Simulation summary

At the HSE06-D3(BJ)//r2SCAN+rVV10 with a CCSD(T) cluster correction level, the ligand transfer O* + CCl4 → O-CCl3* + Cl*, which hands Cl to a top Si atom (originally bonded to 4 O) on a-SiO2 with free OH at 1.4 per nm² (1.45 nm² surface cell) (remark: not checked against measurements; one patch of a glass that a learned potential made; the saddle may be that of another motion; the site is in a strained three-membered ring; the surface is metastable, as it has a lower form) shows an activation barrier (from the adsorbed state) of 2.67 eV, a transition-state energy (relative to the separated reactants) of 2.06 eV, a reverse barrier of 3.70 eV and an overall barrier (largest rise from any state to a later one) of 2.67 eV.